Computed values

Within PBE, a (010) slab of orthorhombic Ca2SnGe [Amm2] (9.4 Å film) is found to have a DOS within ~0.2 eV of EF of 0.653 states/eV per atom.

monoclinic CaGa2C2 [P2/m] was studied in PBEsol, where its DOS within ~0.2 eV of EF equals 0.329 states/eV per atom.

Within PBE, a (010) slab of orthorhombic WMoGe2Si2 [Amm2] (9.3 Å film) is found to have a DOS within ~0.2 eV of EF of 0.509 states/eV per atom.

trigonal NiTeSe [P3m1] was studied in LDA, where its DOS within ~0.2 eV of EF equals 0.474 states/eV per atom and its average electron speed at the Fermi level equals 5.544 10⁵ m/s.

A two-dimensional crystal of monoclinic ZrSnSe4 [P2/m] (2 layers) was studied in optB88-vdW, where its DOS within ~0.2 eV of EF equals 0.229 states/eV per atom.

tetragonal Pd2GeSi [P4/mmm] was studied in PBE, where its DOS within ~0.2 eV of EF equals 0.522 states/eV per atom.

Within PBE, the (100) surface of Ti4CS [I-4m2] (8.9 Å film) is found to have a DOS within ~0.2 eV of EF of 0.771 states/eV per atom.

A (010) slab of orthorhombic WMoO4 [Cmmm] (10.5 Å film) was studied in r2SCAN, where its DOS within ~0.2 eV of EF equals 0.325 states/eV per atom.